Simulation summary

| crystal | space group | system | functional | remark | surface energy [J/m2] |
|---|---|---|---|---|---|
| monoclinic PdNi2Sn4(110) surface | C2/m | 7.8 Å thick | DFT-HSE06 | doubtful: it includes the strain energy of another functional's geometry | 1.11 |
| monoclinic La3NTeSe(110) surface | P21/m | 11.4 Å thick | DFT-HSE06 | doubtful: it includes the strain energy of another functional's geometry | 0.66 |